{"compound": "K2ZrBr4Cl2", "space_group": "C2/m", "method": "r²SCAN+rVV10", "average net Bader charge per K atom [e]": 0.88, "average net Bader charge per Zr atom [e]": 2.34, "average net Bader charge per Br atom [e]": -0.67, "average net Bader charge per Cl atom [e]": -0.71}
{"compound": "CeCo2CmO6", "space_group": "P2_1", "method": "r²SCAN+U", "Cm magnetic moment [Bohr magnetons]": 6.33}
{"compound": "Ba1 Ir1 Mg1 Zn2", "space_group": "P4/mmm", "system": "193Ir nuclear gamma resonance (NGR) spectrum", "method": "r²SCAN", "Ir isomer shift relative to Ir metal [mm/s]": 0.51}
{"compound": "C4H6S3", "space_group": "P2_1/c", "method": "r²SCAN+rVV10 shifted to the HSE06 gap", "refractive index at 589 nm nearly normal to the bc plane": 1.94, "refractive index along the b axis at 589 nm": 2.10, "principal index of refraction at λ = 589 nm with vibration direction 4° from c": 2.13}